Computed values

Formula; Space group; Theory; Result; expt.
cotunnite-type BaBrCl; -; r2SCAN0; "theoretical E_g^dir 7.17 eV; mass density 4.17 g/cm3; signed distance to the hull of all other phases (positive above) 72 meV/atom"; BaBrCl (Pnma): density = 4.5 g/cm³ (Eu-doped)
CaCs₂O₆Os; Fm3̄m, No. 225; DFT (PBE); magnetic moment per atom 0.00 μB per atom; -